According to r2SCAN+rVV10//rev-vdW-DF2, MoO2Br2 adsorbed on Si-terminated Mo3Si(110) precovered with 7.4 Cl per nm² (1.35 nm² cell) (remark: the same calculation in rev-vdW-DF2 missed its lab check on clean surfaces; the layer rearranges into a higher form than its reference, and a lower one may exist) has an adsorption energy ΔE_ads (exothermic negative) of -1.49 eV.
According to r2SCAN+rVV10//rev-vdW-DF2, NO adsorbed on Ir(111) with a precoverage of 7.8 CO nm⁻² (1.03 nm² cell) (remark: the same calculation in rev-vdW-DF2 missed its lab check on clean surfaces) has an adsorption energy ΔE_ads (exothermic negative) of -1.87 eV and a change in adsorption energy relative to the clean surface (positive = weaker binding) of 0.39 eV.
According to r2SCAN+rVV10//rev-vdW-DF2, Cu(Me-amd) adsorbed on Al-terminated θ-CuAl2(001) precovered with 2.2 Me-amd per nm² (1.83 nm² cell, Me-amd: N,N'-dimethylacetamidinate) (remark: the same calculation in rev-vdW-DF2 missed its lab check on clean surfaces; the surface itself rearranges; it may split as it lands; the layer has a lower arrangement that the search missed) has an adsorption energy ΔE_ads (exothermic negative) of -4.83 eV.
According to RPBE//rev-vdW-DF2, Ni(iPr-amd)2 adsorbed on Al/Ni-terminated NiAl(110) precovered with 4.9 C2H5 per nm² (1.64 nm² cell, iPr-amd: N,N'-diisopropylacetamidinate) (remark: the same calculation in rev-vdW-DF2 missed its lab check on clean surfaces) has an adsorption energy ΔE_ads (exothermic negative) of 0.66 eV.
At the r2SCAN+rVV10//rev-vdW-DF2 level, MoO2F2* on O-precovered Mo(110), 10.7 O nm⁻² (1.12 nm² cell) (remark: the same calculation in rev-vdW-DF2 missed its lab check on clean surfaces; the layer rearranges into a higher form than its reference, and a lower one may exist; the layer has a lower arrangement that the search missed) shows an adsorption energy ΔE_ads (exothermic negative) of -2.95 eV.
According to RPBE//rev-vdW-DF2, SiH3Cl adsorbed on Si-terminated NiSi2(111) precovered with 15.6 Ni per nm² (1.15 nm² cell) (remark: the same calculation in rev-vdW-DF2 missed its lab check on clean surfaces) has an adsorption energy ΔE_ads (exothermic negative) of -0.89 eV.
According to r2SCAN+rVV10//rev-vdW-DF2, NH3 adsorbed on Ru(0001) with a precoverage of 2.9 CH2CHCH2 nm⁻² (1.02 nm² cell) (remark: the same calculation in rev-vdW-DF2 missed its lab check on clean surfaces) has an adsorption energy ΔE_ads (exothermic negative) of -0.79 eV and a change in adsorption energy relative to the clean surface (positive = weaker binding) of 0.51 eV.
At the RPBE//rev-vdW-DF2 level, AlBr2I/D0_23-ZrAl3(110) (Al-terminated) (remark: the same calculation in rev-vdW-DF2 missed its lab check) shows an adsorption energy ΔE_ads (exothermic negative) of -1.51 eV and a formation energy relative to Al(s), HBr(g), HI(g) and H2(g) of -4.35 eV.
According to ωB97M-V//r2SCAN+rVV10, WCl5 on unpassivated AlN(10-10) (coverage 1.08 per nm², intact) (remark: not checked against measurements; at best metastable, as a reacted form is lower in r2SCAN+rVV10) has an adsorbate binding energy Eb (more negative = stronger binding) of -5.87 eV.
According to rev-vdW-DF2, Ni(dmap)2 adsorbed on Ni/Si-terminated NiSi(111) precovered with 1.3 dmap per nm² (1.54 nm² cell, dmap: 1-dimethylamino-2-propoxide) (remark: this method missed its lab check on clean surfaces) has an adsorption energy ΔE_ads (exothermic negative) of -4.28 eV.
According to RPBE//rev-vdW-DF2, SiCl4* on Si-terminated C54-TiSi2(111) with 1.7 preadsorbed C6H6* per nm² (1.82 nm² cell) (remark: the same calculation in rev-vdW-DF2 missed its lab check on clean surfaces) has an adsorption energy ΔE_ads (exothermic negative) of 0.16 eV.
According to ωB97M-V//r2SCAN+rVV10, acetylacetone (enol) adsorbed on fluorinated bixbyite Y2O3(111), with 9.3 F per nm² (coverage 0.52 per nm², intact) (remark: not checked against measurements; one of several forms of this termination; at best metastable, as a reacted form is lower in r2SCAN+rVV10) has an adsorbate binding energy Eb (more negative = stronger binding) of -1.52 eV.
According to r2SCAN+rVV10//rev-vdW-DF2, CO/RhSi(011) (MnP-type, b < a < c setting, Si-terminated) with 6.3 Cl/nm² preadsorbed (1.58 nm² cell) (remark: the same calculation in rev-vdW-DF2 missed its lab check on clean surfaces) has an adsorption energy ΔE_ads (exothermic negative) of -1.64 eV and a change in adsorption energy relative to the clean surface (positive = weaker binding) of -0.32 eV.
At the ωB97M-V//r2SCAN+rVV10 level, SiMe2(NMe2)2 adsorbed on hydroxylated monoclinic HfO2(001), with 7.6 bridging OH per nm² (coverage 0.95 per nm², intact) (remark: not checked against measurements) shows an adsorbate binding energy Eb (more negative = stronger binding) of -1.09 eV.
According to rev-vdW-DF2, EtSH adsorbed on bare WC(0001), ending in W (coverage 1.14 per nm², intact) (remark: the same calculation in r2SCAN+rVV10 missed its lab check; at best metastable, as a reacted form is lower in r2SCAN+rVV10) has an adsorbate binding energy Eb (more negative = stronger binding) of -1.72 eV.
According to rev-vdW-DF2, SiMe3(NMe2) adsorbed on Pt(111), with a quarter layer of O in fcc hollows (2×2) (coverage 0.94 per nm², intact) (remark: not checked against measurements) has an adsorbate binding energy Eb (more negative = stronger binding) of -1.07 eV.
At the RPBE//rev-vdW-DF2 level, CH3 on CH2CHCH2-precovered (2.9 nm⁻²) Ni-terminated δ-Ni2Si(100), b<a<c (1.05 nm² cell) (remark: the same calculation in rev-vdW-DF2 missed its lab check on clean surfaces) shows an adsorption energy ΔE_ads (exothermic negative) of -1.33 eV and a change in adsorption energy relative to the clean surface (positive = weaker binding) of 0.31 eV.
At the HSE06-D3//r2SCAN+rVV10 level, SiH(NMe2)3 adsorbed on fluorinated β-Ga2O3(010), with 2.9 terminal F and 8.7 bridging F per nm² (coverage 0.73 per nm², intact) (remark: not checked against measurements; the surface is metastable, as it has a lower form) shows an adsorbate binding energy Eb (more negative = stronger binding) of -2.75 eV.
At the r2SCAN+rVV10 level, EtSH adsorbed on a free monolayer of MoSe2 (coverage 0.66 per nm², intact) (remark: not checked against measurements) shows an adsorbate binding energy Eb (more negative = stronger binding) of -0.34 eV.
According to r2SCAN+rVV10, B2H6 adsorbed on Ge(100)-(2×1) with one OH and one H per dimer, all OH on the same side of the row (coverage 0.78 per nm², intact) (remark: not checked against measurements) has an adsorbate binding energy Eb (more negative = stronger binding) of -0.31 eV.
According to ωB97M-V//r2SCAN+rVV10, SiHCl3 adsorbed on bare hexagonal La2O3(0001) (coverage 0.83 per nm², intact) (remark: not checked against measurements; at best metastable, as a reacted form is lower in r2SCAN+rVV10) has an adsorbate binding energy Eb (more negative = stronger binding) of -1.60 eV.
According to r2SCAN+rVV10//rev-vdW-DF2, SiH2Br2 adsorbed on Sc/Si-terminated ScSi(010) (axes c < a < b) (remark: the same calculation in rev-vdW-DF2 missed its lab check; an adsorbate has partly split; some starts fell apart, so it may be short-lived) has an adsorption energy ΔE_ads (exothermic negative) of -3.22 eV and a formation energy relative to HBr(g), SiH4(g) and H2(g) of -4.81 eV.
At the optB88-vdW//rev-vdW-DF2 level, NH3/Rh(111) (methylcyclopentadienyl precoverage 1.9 nm⁻²) (1.57 nm² cell) (remark: the same calculation in rev-vdW-DF2 missed its lab check on clean surfaces) shows an adsorption energy ΔE_ads (exothermic negative) of -0.88 eV.
At the RPBE-D3//r2SCAN+rVV10 level, adsorbed PH3 on amorphous Ta2O5 at an OH coverage of 4.7 groups per nm² (coverage 0.79 per nm², intact) (remark: not checked against measurements; one small patch, and a learned potential made the glass; the surface is metastable, as it has a lower form) shows an adsorbate binding energy Eb (more negative = stronger binding) of -0.53 eV.